DFT results

Compound & Symmetry & Method & Result \\
\hline
Al(SH)Se & Cm & r2SCAN+rVV10 & S 3p-band center vs. VBM (occupied states) -2.66 eV \\
In$_2$Se$_2$S & I4$_1$md & r2SCAN+rVV10 & S 3p-band center vs. VBM (occupied states) -1.69 eV \\
Li$_3$Tl$_3$CdBr$_8$ & R$\bar{3}$m & r2SCAN+rVV10 & Br 4p-band center vs. VBM (occupied states) -1.97 eV \\
KPuBr$_5$ & C2/c & r2SCAN+U & Br 4p-band center vs. VBM (occupied states) -1.28 eV \\
Y$_2$ScIn$_3$Se$_6$ & C2/m & r2SCAN+rVV10 & Se 4p-band center vs. VBM (occupied states) -3.49 eV \\
Cu$_3$InTiSe$_4$ & P2$_1$/m & DFT-r2SCAN & Ti 3d-band center vs. VBM (occupied states) -2.48 eV; Se 4p electron count per atom (filled states) 4.7; Se 4p-band center vs. VBM (occupied states) -3.36 eV \\
K4Np3S8 & R-3m & r2SCAN+rVV10 & S 3p-band center vs. VBM (occupied states) -1.81 eV \\
TlFe2S3 & P21/m & DFT-r2SCAN & S 3p-band center vs. VBM (occupied states) -3.07 eV \\
pseudo-hollandite TlCr$_5$Se$_8$ & - & DFT-r2SCAN & Se 4p-band center vs. VBM (occupied states) -3.05 eV \\
RbGaAs & C2/m & r2SCAN+rVV10 & As 4s-band center vs. VBM (occupied states) -10.46 eV; As 4p electron count per atom (filled states) 4.0; As 4p-band center vs. VBM (occupied states) -2.43 eV \\
FrLaHgS3 & Cmcm & r2SCAN+rVV10 & S 3p-band center vs. VBM (occupied states) -1.28 eV \\
Bi$_2$TeSI$_2$ & Pm & r2SCAN+rVV10 & Te 5p-band center vs. VBM (occupied states) -1.53 eV; S 3p electron count per atom (filled states) 4.6; S 3p-band center vs. VBM (occupied states) -2.14 eV; I 5p electron count per atom (filled states) 5.3; I 5p-band center vs. VBM (occupied states) -1.84 eV \\
TiSn$_2$Se$_6$ & C2/m & r2SCAN+rVV10 & Se 4p-band center vs. VBM (occupied states) -2.35 eV \\
Tl$_6$BrCl$_5$ & C2/m & r2SCAN+rVV10 & Cl 3p-band center vs. VBM (occupied states) -2.32 eV \\
KPbSnCl5 & C2/c & r2SCAN+rVV10 & Sn 5s-band center vs. VBM (occupied states) -4.31 eV; Sn 5p electron count per atom (filled states) 1.4; Cl 3p electron count per atom (filled states) 5.5; Cl 3p-band center vs. VBM (occupied states) -2.24 eV \\
Rb$_3$Tl$_4$InI$_8$ & R$\bar{3}$m & r2SCAN+rVV10 & In 5s-band center vs. VBM (occupied states) -2.95 eV; In 5p electron count per atom (filled states) 0.9; I 5p electron count per atom (filled states) 5.4; I 5p-band center vs. VBM (occupied states) -1.90 eV \\
NaLiTl$_2$Te$_2$ & Ibam & r2SCAN+rVV10 & Te 5p-band center vs. VBM (occupied states) -1.49 eV \\
PbHg$_2$S$_2$I$_2$ & P4/mbm & r2SCAN+rVV10 & S 3p-band center vs. VBM (occupied states) -2.56 eV; I 5p electron count per atom (filled states) 5.5; I 5p-band center vs. VBM (occupied states) -1.35 eV \\
TbAgTe$_2$ & P$\bar{4}$2$_1$m & r2SCAN+rVV10 & Te 5p-band center vs. VBM (occupied states) -2.55 eV \\
CsZnPuSe$_3$ & Cmcm & r2SCAN+rVV10 & Pu 5f-band center vs. VBM (occupied states) -0.71 eV; Se 4p electron count per atom (filled states) 4.8; Se 4p-band center vs. VBM (occupied states) -2.71 eV \\
defect chalcopyrite HgGa$_2$Te$_4$ & - & r2SCAN+rVV10 & Te 5s-band center vs. VBM (occupied states) -10.93 eV; Te 5p electron count per atom (filled states) 4.4; Te 5p-band center vs. VBM (occupied states) -2.37 eV \\
wurtzite-stannite Cu$_2$CdSiSe$_4$ & - & DFT-r2SCAN & Se 4p-band center vs. VBM (occupied states) -3.77 eV \\
Cs$_2$Cu$_2$ThSe$_4$ & C2/m & r2SCAN+rVV10 & Th 5f-band center vs. VBM (occupied states) -1.84 eV; Se 4p electron count per atom (filled states) 4.8; Se 4p-band center vs. VBM (occupied states) -2.98 eV \\
CsAcZnSe$_3$ & Cmcm & r2SCAN+rVV10 & Ac 5f-band center vs. VBM (occupied states) -2.10 eV; Se 4p electron count per atom (filled states) 4.9; Se 4p-band center vs. VBM (occupied states) -1.24 eV \\